Calculated properties

At the ωB97M-V with measured sublimation enthalpies level, the reaction W((CH3)3CN)2(N(CH3)2)2(g) + 5 chd(g) → W(s) + 5 cyclo[CH2CH2CH2CH2CHCH](g) + 2 CH3C(CH2)CH3(g) + 4 HCN(g) (chd: 1,3-cyclohexadiene) (remark: this method missed its lab check) shows a reaction enthalpy ΔH at T = 298 K of 0.73 eV.